DFT results

r2SCAN meta-GGA predicts that Sr3Ti2PbO9 in P-3m1 has a D_calc of 6.088 g cm⁻³, a ⟨dNN⟩ of 2.123 Å, a cell parameter a of 5.659 Å, a lattice constant c of 6.982 Å and a mean distance between the lead site and the 6 closest atoms of 2.112 Å.

r2SCAN meta-GGA predicts that Sc4S2TeSeH4 in C2/m has a D_calc of 4.496 g cm⁻³, a ⟨dNN⟩ of 2.288 Å, a cell parameter a of 16.28 Å, a lattice parameter b of 3.585 Å, a lattice constant c of 6.223 Å and an interaxial angle β in the conventional cell of 112.4 deg.

HSE06 hybrid DFT gives LaAlTa2O8 in P2/m a D_calc of 7.402 g cm⁻³, a ⟨dNN⟩ of 1.977 Å, a cell parameter a of 4.709 Å, a lattice parameter b of 3.142 Å, a lattice constant c of 9.945 Å and an interaxial angle β in the conventional cell of 90.49 deg.

Measurements on unstrained PbTe (altaite, Fm-3m) find a density of 8.15 g/cm³ (natural mineral). r2SCAN meta-GGA gives rock-salt lead monotelluride (+2.25% uniaxial strain along [110]) a D_calc of 7.900 g cm⁻³, a ⟨dNN⟩ of 3.265 Å, a smallest first-neighbour distance of tellurium of 3.265 Å, a distance from tellurium to the furthest atom in its first coordination sphere of 3.284 Å and an average lateral strain of -0.676 %.

r2SCAN meta-GGA gives PtMgSi in F-43m a D_calc of 7.886 g cm⁻³, a ⟨dNN⟩ of 2.567 Å, a cell parameter a of 5.929 Å and a mean distance between the silicon site and the 4 closest atoms of 2.567 Å.

r2SCAN meta-GGA gives Ru2BaGeP in I4mm a D_calc of 7.158 g cm⁻³, a ⟨dNN⟩ of 2.562 Å, a cell parameter a of 4.177 Å, a lattice constant c of 11.79 Å and a mean distance between the barium site and the 22 closest atoms of 3.707 Å.

r2SCAN meta-GGA gives Zr3Li in P6_3/mmc a D_calc of 5.459 g cm⁻³, a ⟨dNN⟩ of 3.057 Å, a cell parameter a of 6.264 Å, a lattice constant c of 5.024 Å and a mean distance between the lithium site and the 12 closest atoms of 3.100 Å.

r2SCAN meta-GGA predicts that Ag2PbSnCl6 in R3 has a D_calc of 4.473 g cm⁻³, a ⟨dNN⟩ of 2.674 Å, a cell parameter a of 7.269 Å, a lattice constant c of 18.36 Å and a mean Ag–neighbor distance (6 nearest neighbors) of 2.783 Å.

r2SCAN meta-GGA predicts that WScMg2S5O in P1 has a D_calc of 4.080 g cm⁻³, a ⟨dNN⟩ of 2.260 Å, a cell parameter a of 6.118 Å, a lattice parameter b of 6.233 Å, a lattice constant c of 6.415 Å and a mean O–neighbor distance (4 nearest neighbors) of 2.335 Å.

r2SCAN meta-GGA gives In3AlN3As in Cm a D_calc of 6.076 g cm⁻³, a ⟨dNN⟩ of 2.113 Å, a cell parameter a of 11.88 Å, a lattice parameter b of 3.560 Å, a lattice constant c of 6.397 Å and an interaxial angle β in the conventional cell of 99.26 deg.

r2SCAN meta-GGA predicts that V3TaSi2C2 in P3m1 has a D_calc of 7.249 g cm⁻³, a ⟨dNN⟩ of 2.181 Å, a cell parameter a of 3.025 Å, a lattice constant c of 11.96 Å and a mean distance between the silicon site and the 12 closest atoms of 2.789 Å.

HSE06 hybrid DFT gives La3Ca3AsP2S3 in Cm a D_calc of 4.071 g cm⁻³, a ⟨dNN⟩ of 2.929 Å, a cell parameter a of 7.315 Å, a lattice parameter b of 12.67 Å, a lattice constant c of 7.203 Å and an interaxial angle β in the conventional cell of 109.8 deg.

r2SCAN meta-GGA predicts that AgPt2Mo in P4/mmm has a D_calc of 15.73 g cm⁻³, a ⟨dNN⟩ of 2.740 Å, a cell parameter a of 2.798 Å, a lattice constant c of 8.006 Å and a mean distance between the silver site and the 12 closest atoms of 2.874 Å.

HSE06 hybrid DFT predicts that Mg4Sn3GeAs8 in P1 has a D_calc of 4.332 g cm⁻³, a ⟨dNN⟩ of 2.552 Å, a cell parameter a of 6.928 Å, a lattice parameter b of 7.288 Å, a lattice constant c of 8.543 Å and a mean distance between the arsenic site and the 4 closest atoms of 2.599 Å.

r2SCAN meta-GGA gives CuIrWV in Pmmm a D_calc of 14.97 g cm⁻³, a ⟨dNN⟩ of 2.639 Å, a cell parameter a of 3.712 Å, a lattice parameter b of 3.752 Å, a lattice constant c of 3.906 Å and a mean distance between the copper site and the 12 closest atoms of 2.680 Å.

r2SCAN meta-GGA gives In2AgSrGe in I4mm a D_calc of 6.650 g cm⁻³, a ⟨dNN⟩ of 2.837 Å, a cell parameter a of 4.537 Å, a lattice constant c of 12.07 Å and a mean distance between the silver site and the 5 closest atoms of 2.767 Å.